Simulation summary

formula & symmetry & case & functional & remark & result \\
\hline
encounter complex of NiCl$_{2}$ and H$_{2}$O en route to the oxidative-addition product NiH(OH)Cl$_{2}$ in the gas phase & - & in the S = 1 spin state & PW6B95-D3(BJ)//ωB97X-D3(BJ) & not checked against measurements & relative enthalpy at 298 K (vs. separated reactants) -75.6 kJ/mol \\
monoclinic Ga$_{2}$O$_{3}$ & - & hydrogen–hydrogen complex ($\mathrm{H_{i}}$–$\mathrm{H_{i}}$), charge 0, Cs symmetry, local vibrational mode: the 2nd highest of 4, mainly a rattling of the whole H2 molecule & r2SCAN & the structure may be metastable in r2SCAN & deuterium isotope shift of the vibrational frequency in the harmonic approximation (both defect H atoms replaced by D) -307.1 cm-1; harmonic isotopic frequency ratio ω_H/ω$_{D}$ (D substituted at both H sites of the defect) 1.368 \\
aq. reaction producing SiH$_{3}$(OH) + Si(OH)$_{2}$(NHSiH$_{3}$)$_{2}$ from H$_{2}$O + Si(OH)(OSiH$_{3}$)(NHSiH$_{3}$)$_{2}$ & - & solutes in molecular (undissociated) form, 1 M in pure water, implicit solvation only & DLPNO-CCSD(T)/CBS//B3LYP-D4 plus ωB97M-V/SMD solvation & checked against only a few measurements & Gibbs free energy of reaction at 25 °C 9.5 kJ/mol \\
C11b MoSi2(110) / 2 atomic planes of rock-salt TiN(001) / C11b MoSi2(110) junction & - & stacking sequence from the bottom, 6:12:6 surface-cell match, coherency strain at most 2.5%, relative azimuthal rotation of close-packed rows between neighbours 3° then 3° & RPBE & the same calculation in r2SCAN missed its lab check; an idealized interface & work of adhesion of the top MoSi$_{2}$ on TiN 0.87 J/m² \\
bare Ru(0001) slab & - & reaction Ru(chd)(CO)3 → Ru(chd)(CO)2* + CO* (Ru(chd)(CO)3 = tricarbonyl(1,3-cyclohexadiene)ruthenium) at a full inhibitor layer of acetic acid (bound by AcOH → C2H3O2* + ½ H2; 7.6 per nm²), A = 1.57 nm², P = 10 Pa & transition-state theory on rev-vdW-DF2//r2SCAN+rVV10 & not checked against measurements; a surface atom is drawn up, over an unknown barrier; from a constrained structure, not a true saddle; the final products' energy is unknown; the inhibitors move aside, over an unknown barrier; the top may be a constrained point on the way into the layer; with estimated vibrations & log10 of the net rate per site in s⁻¹ at 150 °C, ignoring competing reactions -48.4; log10 of the net rate per site in s⁻¹ at 250 °C, ignoring competing reactions -39.9; log10 of the net rate per site in s⁻¹ at 350 °C, ignoring competing reactions -34.1 \\
the reaction C2H5* → C2H4* + H* on Mo(111) & - & - & rev-vdW-DF2 & not checked against measurements & ΔE of reaction with adsorbates at infinite separation -0.38 eV \\
H_i near the interfaces of the HfO$_{2}$/SiO$_{2}$/Si(110) stack & - & 2.7 Å into the amorphous SiO2 from interface 3, the second interface of SiO2 with HfO2, bonded to 1 O at charge +1, bonded to 1 Hf at charge -1 & r2SCAN & one site in one model; its depth differs with its charge; the same calculation in HSE06 missed its lab check & effective electron correlation energy, U_eff, of the defect in charge state 0 -2.20 eV \\
the reaction Ir(EtCp)(cod)* → Ir(cod)* + (EtCp)* on Ir(111) precovered with 5.0 O per nm² & - & 1.61 nm² cell, cod: 1,5-cyclooctadiene & harmonic transition-state theory on optB88-vdW//rev-vdW-DF2 & the same calculation in rev-vdW-DF2 missed its lab check on clean surfaces' barriers; any barrier to entering the layer is left out; the saddle is mainly another motion than the bond's breaking; may be too fast, as any rise to the separated fragments isn't counted & base-10 logarithm of the reaction probability per incident gas molecule at 300 °C, if not blocked by the layer 0.0 \\
BI$_{3}$ adsorbed on the hydroxylated α-Al$_{2}$O$_{3}$ (0001) surface (15.3 bridging OH nm⁻²) & - & undissociated, 0.73 molecules/nm² & r2SCAN+rVV10 & a bond of the surface opens & d$_{min}$(B_ads-O_surf) 1.33 Å; minimum H-bond length, surface O-H···I (H···acceptor distance) 2.38 Å; largest change in B-I bond length on adsorption 0.343 Å \\
H-passivated Si(110) with a single H bonded to every outermost Si atom & - & reaction Si-H* + BCl3 → Si-Cl* + BHCl2, A = 1.25 nm², P = 10 Pa & transition-state theory on HSE06-D3(BJ)//r2SCAN+rVV10 & r2SCAN+rVV10 missed its lab check on sticking probabilities & Arrhenius activation energy of the reaction from the adsorbed state at 250 °C 0.98 eV; base-10 logarithm of the unimolecular rate constant from the adsorbed state in s⁻¹ at 250 °C 2.0; log10 k$_{r}$ (reverse reaction, k$_{r}$ in s⁻¹) at 250 °C 0.3; base-10 logarithm of the reactive sticking coefficient, 250 °C -10.9 \\
α-cristobalite SiO$_{2}$(101) surface with a single-silanol density of 4.9 nm⁻² & - & reaction O-Hf(C5H5)(NMe2)(OH)* + H2O → O-Hf(C5H5)(OH)2* + HNMe2 (co-reactant's ligand exchange; following O-H* + HfCp(NMe2)3 → O-Hf(C5H5)(NMe2)2* + HNMe2 and then O-Hf(C5H5)(NMe2)2* + H2O → O-Hf(C5H5)(NMe2)(OH)* + HNMe2; the grafted Hf is bonded to one O of the surface), surface supercell of 1.63 nm² & rev-vdW-DF2//r2SCAN+rVV10 & not checked against measurements & energy of adsorption before reaction, with negative values for bound states -0.70 eV; reaction energy from separated reactants to separated products -0.55 eV; product-complex energy relative to the separated reactants (products adsorbed, not yet desorbed) -1.23 eV; desorption energy of the gaseous product 0.68 eV \\
gaseous SeMe(SH)⁺ & - & doublet, cation of: methyl(sulfanyl)selenium & ωB97X-D3(BJ) & - & Hirshfeld charge on Se 0.44 e; Hirshfeld (stockholder) charge of the coordinated methyl group 0.21 e; Hirshfeld charge on the SH ligand 0.35 e; net Hirshfeld spin population at the Se site 0.60; Hirshfeld spin population on CH₃ 0.05; Hirshfeld spin population on the sulfanyl ligand 0.35 \\
SnO2 (P42/mnm) with Mo on 6.25% of the Sn sites (1.7×10²¹ cm⁻³) & - & periodic array of neutral dopants, at the undoped r2SCAN lattice, no spin-orbit coupling & HSE06 on r2SCAN geometries & not checked against measurements & ratio of doped to pristine conduction band velocity where E$_{F}$ would lie with one electron per dopant, corrected for the array's zone folding 0.94; conduction-band spectral weight after unfolding, at the energy one electron per impurity atom would reach 90 %; Mo character of the CB (at E$_{F}$ for 1 e⁻ per dopant) 2.4 %; contribution of the replaced host atom to the conduction band before doping, at the Fermi level for one electron per dopant 3.3 % \\
NbI$_{5}$ on Si-terminated NbSi$_{2}$(10$\bar{1}$2) & - & - & rev-vdW-DF2 & this method missed its lab check on binding energies; some starts fell apart, so it may be short-lived & free energy of adsorption with harmonic vibrational contributions at 200 °C and 10 Pa -2.08 eV; free energy of adsorption with harmonic vibrational contributions at 300 °C and 10 Pa -1.79 eV; free energy of adsorption with harmonic vibrational contributions at 400 °C and 10 Pa -1.50 eV \\
the reaction C2H6* → C2H5* + H* on N/Ti-terminated TiN(100) & - & - & RPBE//rev-vdW-DF2 & the reactant is unbound in this method, so this means little & activation energy from the adsorbed reactant 1.72 eV \\
the aqueous oxidation of the Si-Si bond of Si(SiH3)2(OH)-SiH3 (a cluster model of silicon) by Cl2 & - & 3 further explicit waters, etchant at 1 mol/L, one-step oxidation & r2SCAN-D4/SMD//B3LYP-D4 & this method missed its lab check & complexation free energy at 25 °C (reactant complex minus separated reactants) 17.3 kJ/mol; Gibbs energy of the transition state relative to the separated reactants (2 Si-Cl bonds form, Si-Si breaks and Cl-Cl breaks, 25 °C) 39.2 kJ/mol; product-complex free energy at 25 °C, referenced to the free reactants -373.7 kJ/mol \\
elementary step AlClI* + * → AlCl* + I* on Al$_{3}$Ti(110) with Al termination & - & - & rev-vdW-DF2 & - & length of the breaking Al-I bond in the transition state 3.30 Å; imaginary frequency of the transition state (magnitude, rigid slab) 27 cm-1; net charge on the adsorbate at the saddle point (Bader partitioning) -0.82 e; ZPE correction to the forward barrier -0.01 eV \\
Al$_{3}$Lu & Pm$\bar{3}$m, No. 221 & lutetium on the aluminum site (LuAl) & RPBE + dilute-defect thermodynamics & not checked against measurements & low-T effective defect formation energy, E$_{f}$^eff, for the on-stoichiometry crystal 1.96 eV \\
unsupported 6-cation-layer (011) slab cleaved from ferroelectric o-ZrO$_{2}$ (Pca21) & - & c-axis polarization, per 38 Å² cell: 1 extra F⁻ on the positive side, 1 F in place of O on the negative side & r2SCAN+rVV10 & not checked against measurements & polar displacement at the film centre normalised to bulk, projected on the bulk polarisation direction 106 %; magnitude of the in-plane cation off-centering relative to the anions at the slab center 0.220 Å; mid-slab polar offset of cations from anions in the direction of the positive surface 0.217 Å \\
gas-phase reaction Ba(Me-amd)2 + H2O → Ba(OH)(Me-amd) + HMe-amd & - & Me-amd: N,N'-dimethylacetamidinato & CCSD(T)//PBE0-D3(BJ) & not checked against measurements; the saddle lies below the separated products; the reactants first form a complex; the barrier from the reactants' complex may be much higher & one-step activation enthalpy at 298 K relative to the separated reactants -68.6 kJ/mol \\
amorphous InGaZnO4 & - & O atom (bonded to 2 In and 1 Ga at 1.83 to 2.18 Å), defect-free, quenched sample 6 & r2SCAN with semicore states & such values missed their lab check; a learned potential made the glass & electric quadrupole coupling constant C_Q of the O-17 nucleus 5.43 MHz \\
gas-phase reaction ZrCl$_{2}$(OH)$_{2}$⁻ → ZrCl(OH)$_{2}$ + Cl⁻ & - & - & ωB97M-V//ωB97X-D3(BJ) & not checked against measurements & energy change on dissociation at 0 K 1.98 eV \\
ZnO:Ge (P6_3mc, N_Ge = 8.8×10²⁰ cm⁻³, substitutional on 2.08% of the Zn sublattice) & - & periodically repeated neutral dopants, lattice constants fixed at the undoped r2SCAN values, no SOC & r2SCAN & not checked against measurements & theoretical undoped band-gap energy E$_{g0}$ 1.232 eV \\
gaseous SiH2(NH2)2 & - & name: diaminosilane & r2SCAN-D4//ωB97X-D3(BJ) & not checked against measurements & vertical ionization potential 9.09 eV; IE_ad 8.64 eV \\